Calculated properties

Crystal  Case  Method  H-Si Mayer bond order (additional bond between the two reactants)  Total Hirshfeld charge on the first reactant's atoms [e]
product complex for the gas-phase ligand-exchange reaction TiH₃F + SiH₄ → TiH₄ + SiH₃F  singlet  ωB97X-D3(BJ)  0.45  -0.14